According to HSE06@PBE, an isolated sheet of O3Br has a calculated energy band gap of 2.58 eV.

According to HSE06+D3(BJ), Mg4SnGeSi2N8 in P1 (under uniaxial strain of +2% in the [001] direction) has a calculated E_g (direct) of 4.123 eV.

According to WC, an isolated sheet of ordered VS1.5Se0.5 (in-plane ε_xx = ε_yy = +4%) has a DOS within ~0.2 eV of E_F of 0.514 states/eV per atom, a spin polarization P close to the Fermi level of -64.56 % and a largest local spin magnetic moment μ_spin of 0.878 Bohr magnetons.

According to LDA (VWN), SnSeTe in P63mc has a DOS within ~0.2 eV of E_F of 0.593 states/eV per atom.